Simulation summary

At the r²SCAN level, a Ga atom (bonded to 4 O; 3.93 Å from the defect) at an O vacancy (charge 0; the missing O was bonded to 2 In and 1 Zn; nearest metals Zn at 1.7 Å, In at 1.9 Å, In at 2.4 Å, Zn at 2.9 Å and Zn at 3.1 Å) in a-InGaZnO4 cooled at a rate of 270 × 10¹² K/s (remark: such values missed their lab check; a learned potential made the glass) shows a C_Q (e²qQ/h) of ⁷¹Ga of 13.9 MHz and a ηQ of 0.14.

According to HSE06 on r2SCAN geometries, a Ga atom (bonded to 4 O; 3.79 Å from the defect) at an O vacancy (charge +2; the missing O was bonded to 2 In and 1 Zn; nearest metals In at 2.2 Å, In at 2.5 Å, Zn at 2.7 Å, Ga at 3.4 Å and Ga at 3.5 Å) in amorphous In-Ga-Zn oxide (In:Ga:Zn = 1:3:2) (remark: such values missed their lab check; a learned potential made the glass; includes a lasting rearrangement of the glass; the sign means little, as η is near 1) has a C_Q (e²qQ/h) of ⁷¹Ga of -19.8 MHz.

According to r²SCAN, a Ga atom (bonded to 4 O; 3.93 Å from the defect) at an O vacancy (charge +2; the missing O was bonded to 1 In, 2 Ga and 1 Zn; nearest metals Ga at 1.9 Å, Ga at 2.2 Å, Zn at 2.3 Å, In at 2.7 Å and Ga at 3.0 Å) in amorphous phase of In-Ga-Zn-O with 2:3:1 cation stoichiometry (remark: such values missed their lab check; a learned potential made the glass) has a C_Q (e²qQ/h) of ⁷¹Ga of 13.7 MHz and a ηQ of 0.44.

At the HSE06 on r2SCAN geometries level, a Ga atom (bonded to 4 O at 1.84 to 1.89 Å) (the higher in coupling of 2 such) in amorphous phase of In-Ga-Zn-O with 1:4:1 cation stoichiometry (sample 2, generated by quenching, no defect introduced) (remark: such values missed their lab check; a learned potential made the glass) shows a C_Q (e²qQ/h) of ⁷¹Ga of -15.7 MHz.

At the HSE06 on r2SCAN geometries level, a Ga atom (neighbours O at 1.83, 1.84 and 1.87 Å; H at 1.57 Å; nearest metal Ga at 2.87 Å; 1.57 Å from the defect) at interstitial H (charge -1; as H on metal; nearest metals Ga at 1.6 Å, Ga at 1.9 Å, Ga at 2.8 Å, Ga at 2.9 Å and Ga at 2.9 Å) in Ga2O3 in the amorphous phase (remark: such values missed their lab check; a learned potential made the glass; usually not the lowest form at this charge) shows a C_Q (e²qQ/h) of ⁷¹Ga of 14.9 MHz and a ηQ of 0.30.